Computed values

Crystal, Space group, Case, Functional, Remark, Result, expt.
BaSrFe2S6, Fm-3m, -, DFT (r2SCAN), doubtful, lowest optical phonon at the zone centre (negative if imaginary) -110.3 cm⁻¹, -
InSeH, No. 1, -, HISS, -, calculated smallest direct gap 2.353 eV, -
zinc-blende InBi, -, -, PET-MAD-S 1.6 (machine-learned potential), -, mean lattice thermal conductivity at 300 K 14.08 W/(m K); mean lattice thermal conductivity at 300 K with a single isotope of each element 14.09 W/(m K), InBi (P4/nmm): thermal conductivity = 0.011 W/(cm K)
Ti4Zr3VGe4, I-42m, -, DFT (PBEsol), -, energy of formation -0.51 eV per atom, -
AlB4N5, I-4m2, -, M06-2X, -, calculated smallest direct gap 8.088 eV, -
SnSi3, Pmmn, -2.25% biaxial strain in the (010) plane, GFN1-xTB (tight binding), without LO-TO splitting, top optical phonon 506 cm⁻¹, -
Zn₂SiO₄, No. 121, -, mBEEF, -, energy of formation -2.26 eV per atom, Zn2SiO4 (R-3): formation enthalpy = -1643.1 kJ/mol (298 K)
PS₂, No. 5, -, HSE06+D3(BJ), -, calculated band gap 2.67 eV, -
K2FeGeTe4, I-42m, "+1% uniaxial strain along [001], other dimensions held", r2SCAN+rVV10, -, "largest spin moment on one atom 3.511 μB; energy relative to the unstrained cell 0.628 meV/atom; uniaxial stress, positive in tension 0.635 GPa", -
CdZn₂In₂O₆, No. 160, -, hybrid DFT (HSE06), -, calculated smallest direct gap 2.062 eV, -
Rb2HfCl2I4, C2/m, -, MS0, -, energy of formation -1.63 eV per atom, -
Sc₂In₂AlN₅, No. 160, -, MACE-MPA-0 (machine-learned potential), -, elastic constant C44 90.61 GPa; Poisson's ratio (Hill average) 0.268; longitudinal speed of sound in a polycrystal 7.375 km/s; transverse speed of sound in a polycrystal 4.150 km/s; elastic Debye temperature 609.4 K, -
Rh₃CuAl₄, No. 123, -, WC, -, energy of formation -0.86 eV per atom, -
Ta₅Pt, No. 65, -, WC, -, energy of formation -0.24 eV per atom, -
Sc2TiTe4, Cmmm, on the lattice of Sc2HfTe4, DFT (r2SCAN), -, mean distance to the nearest neighbour 2.888 Å; mean distance from the Ti site to its 6 nearest neighbours 2.885 Å, -
CaTl2I4, C2/m, -, MACE-MPA-0 (machine-learned potential), doubtful: it relaxed to a cell whose proportions differ from the given one's by over 8%, shear modulus (Hill average) 3.21 GPa; Young's modulus (Hill average) 8.65 GPa; Poisson's ratio (Hill average) 0.346; longitudinal speed of sound in a polycrystal 1.663 km/s; transverse speed of sound in a polycrystal 0.806 km/s; elastic Debye temperature 75.33 K, -
CsBr, No. 160, -, WC, doubtful: it includes the strain energy of another functional's geometry, energy relative to the CsCl type structure 12.96 meV/atom, -
Pd₂CuSn₄, No. 166, under an applied pressure of 4 GPa, DFT (PBEsol), -, calculated band gap 0.00 eV, -
TaSi3CGe3, R3m, -, MACE-MPA-0 (machine-learned potential), -, lowest optical phonon at the zone centre (negative if imaginary) 45.48 cm⁻¹, -
In2SeS, Cm, "+2% uniaxial strain along [010], other dimensions held", DD-r2SCANH, -, calculated band gap 1.97 eV, -
InGa5As6, P3m1, -, B3LYP, -, calculated smallest direct gap 1.091 eV, -
GaSnO₃, No. 162, -, DD-RSH-CAM, -, calculated band gap 3.64 eV, -
V₂Os₃, No. 139, -, PET-OMat-S (machine-learned potential), -, highest zone-centre vibration of the computed cell 296.8 cm⁻¹, -
alpha-ThSi2-type LaGe2, I41/amd, "+1.5% uniaxial strain along [001], other dimensions held", DFT (r2SCAN), -, calculated band gap 0.00 eV, "unstrained LaGe2 (ThSi2 type (tI12), I41/amd): band gap = 0 eV (a metal, no gap)"
LaSc₂N, No. 166, -, DFT (r2SCAN), -, "density of states within about 0.2 eV of the Fermi level 1.132 states/eV per atom; mean Fermi velocity 3.005 10⁵ m/s; Drude plasma energy (mean over directions) 4.518 eV; Drude plasma energy (in the basal plane) 5.276 eV; Drude plasma energy (along c) 2.360 eV; resistivity times mean free path, ρλ (mean over directions) 9.785 10⁻¹⁶ Ω m²", -
CaAgMgSi2, I-4m2, -, MACE-MPA-0 (machine-learned potential), -, energy of formation -0.33 eV per atom, -
SnGe₆C, No. 156, uniaxial strain ε = +1.5% along [0001], hybrid DFT (HSE06), -, volume 21.7 Å³ per atom, -
Sc₂TiN₃, No. 71, -, HSE12s, -, volume 10.4 Å³ per atom, -
TaIr3Al2, P4/mmm, -, DFT (PBEsol), without LO-TO splitting, top optical phonon 404 cm⁻¹, -
InGa2AlSb2As2, Cm, -, DFT (PBEsol), -, bulk modulus 56 GPa, -
ZrScRh₁₀, No. 12, uniaxial strain ε = -2.25% along [100], WC, -, density of states within about 0.4 eV of the Fermi level 1.146 states/eV per atom, -
TlAgSe, P4/nmm, -, DFT (r2SCAN), -, energy of formation -0.31 eV per atom, "TlAgSe (phase not stated): formation enthalpy = -75.8 kJ/mol (298 K, EMF)"